Calculated properties

formula & symmetry & case & method & remark & result \\
\hline
Rh4NiCu & P3m1 & -1.6% uniaxial strain along [0001] & PET-OMat-S (machine-learned potential) & - & total energy per atom referenced to zero strain 2.896 meV atom⁻¹; stress along the uniaxial loading direction (positive for tension) -4.346 GPa \\
tetragonal β-bismuth trioxide & - & +1% strain applied along the [110] axis & DFT (r2SCAN) & - & total energy per atom referenced to zero strain 0.234 meV atom⁻¹; stress along the uniaxial loading direction (positive for tension) 0.710 GPa \\
Mg$_{2}$ZnHgSe$_{4}$ & #8 & -2% strain applied along the [100] axis & BEEF-vdW & - & total energy per atom referenced to zero strain 2.031 meV atom⁻¹; stress along the uniaxial loading direction (positive for tension) -1.158 GPa \\
La2YScO6 & P21/c & +1.6% biaxial strain in the (001) plane, other dimensions held & DFT (r2SCAN) & - & total energy per atom referenced to zero strain 7.867 meV atom⁻¹; average in-plane normal stress (+ tensile, − compressive) 5.684 GPa \\
PbSn$_{2}$S$_{3}$ & #164 & -0.75% strain applied along the [1$\bar{1}$00] axis & optPBE-vdW & - & total energy per atom referenced to zero strain 0.302 meV atom⁻¹; stress along the uniaxial loading direction (positive for tension) -0.453 GPa \\
YGaSnSi & #123 & (110)-plane biaxial strain: +3% & MACE-MPA-0 (machine-learned potential) & - & total energy per atom referenced to zero strain 12.32 meV atom⁻¹; average in-plane normal stress (+ tensile, − compressive) 3.007 GPa \\
UCuP$_{2}$ & #139 & (001)-plane biaxial strain: +3% & PET-OMat-S (machine-learned potential) & - & total energy per atom referenced to zero strain 16.51 meV atom⁻¹; average in-plane normal stress (+ tensile, − compressive) 4.858 GPa \\
Bi$_{6}$S$_{2}$Te$_{7}$ & #12 & biaxially strained by -4.5% in the (100) plane, cell otherwise fixed & PET-MAD-S 1.6+D3(BJ) (machine-learned potential) & - & total energy per atom referenced to zero strain 39.47 meV atom⁻¹; average in-plane normal stress (+ tensile, − compressive) -4.988 GPa \\
K$_{4}$WO$_{5}$ & #79 & (110)-plane biaxial strain: -1% & DFT (r2SCAN) & - & total energy per atom referenced to zero strain 0.791 meV atom⁻¹; average in-plane normal stress (+ tensile, − compressive) -0.750 GPa \\
Nb2MoO8 & Cmm2 & +3% biaxial strain in the (001) plane, other dimensions held & DFT-PBEsol & doubtful: two programs disagree under PBEsol & total energy per atom referenced to zero strain 36.55 meV atom⁻¹ \\
Ti5Co4Ag & P4/mmm & +1.5% uniaxial strain along [110], other dimensions held & EAM (force field) & doubtful: it relaxed to a cell whose proportions differ from the given one's by over 8% & total energy per atom referenced to zero strain 1.815 meV atom⁻¹; stress along the uniaxial loading direction (positive for tension) 2.553 GPa \\
elemental phosphorus & #166 & +2.4% [0001] uniaxial strain, lateral dimensions fixed & r2SCAN+D3(BJ) & - & total energy per atom referenced to zero strain 0.860 meV atom⁻¹; stress along the uniaxial loading direction (positive for tension) 0.415 GPa \\
AuIn2 & Pnma & +1% biaxial strain in the (010) plane & DFT (r2SCAN) & - & total energy per atom referenced to zero strain 1.191 meV atom⁻¹; average in-plane normal stress (+ tensile, − compressive) 0.773 GPa \\
TaZn$_{7}$ & #225 & +1.5% strain applied along the [111] axis & OFR2 & doubtful & total energy per atom referenced to zero strain 0.894 meV atom⁻¹ \\
Ca4TeSF4 & Cmmm & +1.2% uniaxial strain along [010] & MACE-MPA-0 (machine-learned potential) & - & total energy per atom referenced to zero strain 0.886 meV atom⁻¹; stress along the uniaxial loading direction (positive for tension) 1.279 GPa \\
Pd2Pt4Ge3 & Amm2 & +2% uniaxial strain along [010] & PET-OMat-S (machine-learned potential) & - & total energy per atom referenced to zero strain 1.830 meV atom⁻¹; stress along the uniaxial loading direction (positive for tension) 1.823 GPa \\
CsCl-type IrAl & - & +3% [110] uniaxial strain, lateral dimensions fixed & MS1 & - & total energy per atom referenced to zero strain 15.56 meV atom⁻¹; stress along the uniaxial loading direction (positive for tension) 11.87 GPa \\
Sn2Ge5Te7 & R-3m & +1% uniaxial strain along [0001] & DFT-PBEsol & - & total energy per atom referenced to zero strain 0.502 meV atom⁻¹; stress along the uniaxial loading direction (positive for tension) 0.580 GPa \\
Cu$_{2}$HgSiO$_{4}$ & #31 & -2.25% [010] uniaxial strain, lateral dimensions fixed & DFT (r2SCAN) & - & total energy per atom referenced to zero strain 2.726 meV atom⁻¹; stress along the uniaxial loading direction (positive for tension) -2.789 GPa \\
C$_{3}$H$_{6}$N$_{8}$ & #2 & biaxially strained by +2% in the (001) plane, cell otherwise fixed & PET-OMat-S+D3(BJ) (machine-learned potential) & - & total energy per atom referenced to zero strain 1.186 meV atom⁻¹; average in-plane normal stress (+ tensile, − compressive) 1.044 GPa \\
silver lanthanum double tungstate & #82 & +1.5% strain applied along the [110] axis & DFT-PBEsol & - & total energy per atom referenced to zero strain 0.525 meV atom⁻¹; stress along the uniaxial loading direction (positive for tension) 0.942 GPa \\
Co$_{2}$Ga$_{2}$Ge & #164 & (0001)-plane biaxial strain: -1% & PET-OMat-S (machine-learned potential) & - & total energy per atom referenced to zero strain 2.525 meV atom⁻¹; average in-plane normal stress (+ tensile, − compressive) -2.958 GPa \\
CrPt7 & I4/mmm & +3% uniaxial strain along [001] & DFT (r2SCAN) & doubtful & total energy per atom referenced to zero strain 8.165 meV atom⁻¹ \\
corundum-type indium sesquioxide & #167 & -4.5% [1$\bar{1}$00] uniaxial strain, lateral dimensions fixed & PET-MAD-S 1.6+D3(BJ) (machine-learned potential) & - & total energy per atom referenced to zero strain 25.64 meV atom⁻¹; stress along the uniaxial loading direction (positive for tension) -14.88 GPa \\